WSeTe (space group P63mc, #186)
functional: TASK
hole effective mass (harmonic mean over directions): 0.812 m_0

SnHfCd2O6 (space group R3, #146)
functional: mBJ
hole effective mass (harmonic mean over directions): 1.820 m_0